{"compound": "Tl3PaPu3S8", "space_group": "R-3m, No. 166", "method": "r2SCAN+rVV10", "mean Bader charge on thallium atoms [e]": 0.61, "mean Bader charge on protactinium atoms [e]": 2.24, "mean Bader charge on plutonium atoms [e]": 1.80, "mean Bader charge on sulfur atoms [e]": -1.18}
{"compound": "BaNi2Rh", "space_group": "Pmmn", "method": "r2SCAN meta-GGA", "mean Bader charge on barium atoms [e]": 1.22, "mean Bader charge on nickel atoms [e]": -0.26, "mean Bader charge on rhodium atoms [e]": -0.70}
{"compound": "CaNiZn", "space_group": "P63/mmc, No. 194", "method": "r2SCAN meta-GGA", "mean Bader charge on calcium atoms [e]": 1.37, "mean Bader charge on nickel atoms [e]": -0.89, "mean Bader charge on zinc atoms [e]": -0.47}
{"compound": "C12H8MnN8", "space_group": "P21, No. 4", "method": "r2SCAN+rVV10", "mean Bader charge on manganese atoms [e]": 1.54, "mean Bader charge on carbon atoms [e]": 0.34, "mean Bader charge on nitrogen atoms [e]": -0.79, "mean Bader charge on hydrogen atoms [e]": 0.09}
{"compound": "TbBi", "space_group": "Fm-3m, No. 225", "method": "r2SCAN+rVV10", "mean Bader charge on terbium atoms [e]": 1.59, "mean Bader charge on bismuth atoms [e]": -1.59}
{"compound": "Ir2Al9", "space_group": "P21/c, No. 14", "method": "r2SCAN meta-GGA", "mean Bader charge on iridium atoms [e]": -5.67, "mean Bader charge on aluminum atoms [e]": 1.26}
{"compound": "CaSn2I6", "space_group": "R-3m, No. 166", "method": "r2SCAN+rVV10", "mean Bader charge on calcium atoms [e]": 1.52, "mean Bader charge on tin atoms [e]": 0.96, "mean Bader charge on iodine atoms [e]": -0.57}
{"compound": "MgZrPt2Sb2", "space_group": "I-42d, No. 122", "method": "r2SCAN meta-GGA", "mean Bader charge on magnesium atoms [e]": 1.65, "mean Bader charge on zirconium atoms [e]": 1.76, "mean Bader charge on platinum atoms [e]": -1.66, "mean Bader charge on antimony atoms [e]": -0.04}
{"compound": "Pb3MnCl8", "space_group": "C222", "method": "r2SCAN+U+rVV10", "mean Bader charge on lead atoms [e]": 1.34, "mean Bader charge on manganese atoms [e]": 1.45, "mean Bader charge on chlorine atoms [e]": -0.68}
{"compound": "C12H11N5O", "space_group": "P21, No. 4", "method": "r2SCAN+rVV10", "mean Bader charge on carbon atoms [e]": 0.39, "mean Bader charge on hydrogen atoms [e]": 0.17, "mean Bader charge on oxygen atoms [e]": -0.68, "mean Bader charge on nitrogen atoms [e]": -1.19}
{"compound": "Bi3In5S12", "space_group": "C2/m, No. 12", "method": "r2SCAN meta-GGA", "mean Bader charge on bismuth atoms [e]": 1.37, "mean Bader charge on indium atoms [e]": 1.44, "mean Bader charge on sulfur atoms [e]": -0.94}
{"compound": "V3W6Cr2", "space_group": "C2/m, No. 12", "method": "r2SCAN meta-GGA", "mean Bader charge on vanadium atoms [e]": 0.73, "mean Bader charge on tungsten atoms [e]": -0.40, "mean Bader charge on chromium atoms [e]": 0.12}
{"compound": "Y2MoO6", "space_group": "P42/mnm, No. 136", "method": "r2SCAN meta-GGA", "mean Bader charge on yttrium atoms [e]": 2.27, "mean Bader charge on molybdenum atoms [e]": 2.93, "mean Bader charge on oxygen atoms [e]": -1.25}
{"compound": "CaCrO3", "space_group": "P-1", "method": "r2SCAN+U", "mean Bader charge on calcium atoms [e]": 1.59, "mean Bader charge on chromium atoms [e]": 2.06, "mean Bader charge on oxygen atoms [e]": -1.22}
{"compound": "C22H26Cl2N6Pd", "space_group": "P-1, No. 2", "method": "r2SCAN+rVV10", "mean Bader charge on nitrogen atoms [e]": -0.57, "mean Bader charge on hydrogen atoms [e]": 0.06, "mean Bader charge on palladium atoms [e]": 0.58, "mean Bader charge on carbon atoms [e]": 0.11, "mean Bader charge on chlorine atoms [e]": -0.58}
{"compound": "SrMgMn(PO4)2", "space_group": "P-1, No. 2", "method": "r2SCAN+U", "mean Bader charge on strontium atoms [e]": 1.71, "mean Bader charge on magnesium atoms [e]": 1.78, "mean Bader charge on manganese atoms [e]": 1.57, "mean Bader charge on phosphorus atoms [e]": 3.87, "mean Bader charge on oxygen atoms [e]": -1.60}